First-principles data

compound	case	method	Hirshfeld atomic charge of Y [e]	Hirshfeld spin population ρ$_{spin}$(Y)
gaseous Y(vinyl)3⁺	doublet, rearranged, cation of: trivinylyttrium	ωB97X-D3(BJ)	0.92	0.28